{"compound": "zinc-blende CdTe", "space_group": "F-43m", "system": "Tc on Cd's site, net spin 4 μB at charge +1 and 5 μB at charge 0", "method": "DD-r²SCAN", "remark": "the spin is unsure; from an extrapolated curve; such barriers missed their lab check, and real ones can be far lower", "electron capture barrier from Marcus theory (initial charge state +1) [eV]": 1.51, "ΔE_b for hole capture, q = 0 (classical, from potential energy curves along the configuration coordinate) [eV]": 0.00, "Marcus barrier height for hole trapping at the defect with charge 0 [eV]": 0.00}
{"compound": "a-InGaO (In:Ga = 2:1)", "system": "Ga atom (with a share of the trapped electrons; neighbours O at 1.85, 1.87 and 1.89 Å; nearest metal In at 2.79 Å; 1.69 Å from the defect) at an O vacancy (charge 0; the missing O was bonded to 2 In and 1 Ga; nearest metals In at 1.6 Å, Ga at 1.7 Å, In at 2.6 Å, In at 3.3 Å and In at 3.6 Å)", "method": "LAK on r²SCAN geometries", "remark": "such values missed their lab check; a learned potential made the glass; the sign means little, as η is near 1", "C_Q (e²qQ/h) of ⁷¹Ga [MHz]": 10.3, "η_Q": 0.98}
{"compound": "monoclinic ZrO2", "space_group": "P21/c", "system": "Ir on Zr's site, net spin 0 μB at charge -1 and 1 μB at charge -2", "method": "HISS", "remark": "a lower electronic state was found; one charge is never the lowest (negative U); such values missed their lab check", "Franck–Condon shift d_FC in charge state -1, from the geometry of charge state -2 [eV]": 3.16}
{"compound": "O vacancy with added H near the amorphous La2O3/amorphous SiO2 interface", "system": "depth in a-SiO2 = 0.3 Å, relative to interface 1", "method": "HSE06", "remark": "one site in one model; not checked against measurements", "passivation reaction energy referenced to H2 molecules, with the Fermi level at mid-gap of amorphous La2O3 (negative = exothermic) [eV]": -1.36}